Simulation summary

| crystal | space group | system | functional | remark | result |
|---|---|---|---|---|---|
| Zr₃MoC₄ | R3̄m | - | PBEsol | - | density of electronic states g(E) within roughly 0.4 eV on either side of the Fermi level 0.269 states/eV per atom |
| ZrTiSi4 | F222 | neutral Si vacancy (next to 9 Si, 2 Ti and 3 Zr), 36-atom cell | r2SCAN | - | density of electronic states g(E) within roughly 0.4 eV on either side of the Fermi level 0.399 states/eV per atom |
| Pd2AuAg | P2/m | Zn substituting for Pd (next to 2 Ag, 4 Au and 6 Pd), 1 in 16 | PBE | - | density of electronic states g(E) within roughly 0.4 eV on either side of the Fermi level 0.480 states/eV per atom |
| Ag₃In₄ | Amm2 | - | PBEsol | - | density of electronic states g(E) within roughly 0.4 eV on either side of the Fermi level 0.340 states/eV per atom; VRH shear modulus G 12.55 GPa; isotropic Young's modulus in the Voigt–Reuss–Hill (VRH) scheme 35.38 GPa; polycrystalline Poisson's ratio ν (Hill average) 0.410 |
| orthorhombic nickel monosilicide | Pnma | Si-site Ga (GaSi), 1/16 substitution | r2SCAN | - | density of electronic states g(E) within roughly 0.4 eV on either side of the Fermi level 0.264 states/eV per atom |
| Cu5Al3 | C2/m | Zn substituting for Cu (next to 2 Al and 10 Cu), 1 in 15 | PBEsol | - | density of electronic states g(E) within roughly 0.4 eV on either side of the Fermi level 0.290 states/eV per atom |
| Mo₅Ge₃ | I4/mcm | Ge-site As (AsGe) (next to 2 Ge and 8 Mo), 8.33% As doping | LDA | - | density of electronic states g(E) within roughly 0.4 eV on either side of the Fermi level 0.644 states/eV per atom |
| CuAl3 | P4/mmm | Cd substituting for Al (next to 12 Al), 1 in 24 | PBEsol+D3(BJ) | - | density of electronic states g(E) within roughly 0.4 eV on either side of the Fermi level 0.349 states/eV per atom |
| ordered Hf₀.₇₅Zr₀.₂₅C | Cmmm | neutral Zr monovacancy (VZr), 32-atom simulation cell | optB88-vdW | - | density of electronic states g(E) within roughly 0.4 eV on either side of the Fermi level 0.277 states/eV per atom |
| SnCdSeTe | R3m | - | RPBE | - | density of electronic states g(E) within roughly 0.4 eV on either side of the Fermi level 0.149 states/eV per atom |
| HfZrSn₂Te₈ | - | 2D sheet | r2SCAN | - | density of electronic states g(E) within roughly 0.4 eV on either side of the Fermi level 0.315 states/eV per atom |
| NbW₂S₄Se₂ | Cm | - | optB88-vdW | - | density of electronic states g(E) within roughly 0.4 eV on either side of the Fermi level 0.309 states/eV per atom |
| HfTi₂NiSi₄ | Pm | - | r2SCAN | - | density of electronic states g(E) within roughly 0.4 eV on either side of the Fermi level 0.534 states/eV per atom; energy of mixing ΔE_mix (reference states: Ti₃NiSi₄ and Hf₃NiSi₄, both in space group Pm) 23.52 meV/atom |
| Os | P63/mmc | Ir substituting for Os, 1 in 36 | RPBE | - | density of electronic states g(E) within roughly 0.4 eV on either side of the Fermi level 0.612 states/eV per atom |
| Hf₃TaC₂N₂ | R3̄m | - | PBEsol | - | density of electronic states g(E) within roughly 0.4 eV on either side of the Fermi level 0.278 states/eV per atom |
| nickel diantimonide | Pnnm | neutral native Sb interstitial (Sbᵢ), 24-atom simulation cell | MS2 | - | density of electronic states g(E) within roughly 0.4 eV on either side of the Fermi level 0.463 states/eV per atom |
| ordered Sn₀.₅Ge₀.₂₅Si₀.₂₅ | R3m | neutral Si on the Ge site (SiGe), 28-atom simulation cell | PBE | doubtful | density of electronic states g(E) within roughly 0.4 eV on either side of the Fermi level 0.201 states/eV per atom |
| rock-salt zirconium carbide | Fm3̄m | neutral C monovacancy (VC), 32-atom simulation cell | optB86b-vdW | - | density of electronic states g(E) within roughly 0.4 eV on either side of the Fermi level 0.226 states/eV per atom |
| ZrTaB4 | P6/mmm | W substituting for Zr, 1 in 4 | PBE | - | density of electronic states g(E) within roughly 0.4 eV on either side of the Fermi level 0.281 states/eV per atom |
| TaMoS₂Se₂ | P6̄m2 | neutral Se on the Mo site (SeMo), 24-atom simulation cell | PBE+D3(BJ) | - | density of electronic states g(E) within roughly 0.4 eV on either side of the Fermi level 0.521 states/eV per atom |
| TiMo₇ | Cmmm | Mo-site Nb (NbMo) (site 1 of 4), 14.3% Nb doping | AM05 | - | density of electronic states g(E) within roughly 0.4 eV on either side of the Fermi level 0.649 states/eV per atom |
| Sn4Si4C5Ge3 | Pm | P substituting for C (next to 3 Si), 20% P | rev-vdW-DF2 | - | density of electronic states g(E) within roughly 0.4 eV on either side of the Fermi level 0.229 states/eV per atom |
| RuIr₃O₈ | Cmmm | - | PBE | - | density of electronic states g(E) within roughly 0.4 eV on either side of the Fermi level 0.490 states/eV per atom |
| Hf₃Ge₂ | P4/mbm | neutral Hf monovacancy (VHf) (6-fold site), 30-atom simulation cell | r2SCAN | - | density of electronic states g(E) within roughly 0.4 eV on either side of the Fermi level 0.585 states/eV per atom |